Within r2SCAN ΔSCF on r2SCAN+rVV10 geometries, a surface Hf atom (bonded to 5 O and N, and to O of the adsorbate; 1.3 Å below the adsorbate-free surface's top heavy atom) beside reacted W(CO)6 (turned into C6H2NO6W (with NH2 from the slab, on Hf)) on aminated monoclinic HfO$_2$(001) slab with 3.8 NH$_2$ and 3.8 OH per nm², both in bridge sites (coverage 0.95 × 10¹⁴ cm⁻²) (remark: its lab check passed, but had no case like this; the surface is metastable, as it has a lower form; its calibration, in a metal, may not carry over; other products may be lower; less sure for a transition metal in a compound) is found to have a core-level Hf 4f7/2 binding energy (from the vacuum level of the adsorbate-free surface, calibrated to one measured line) of 20.64 eV.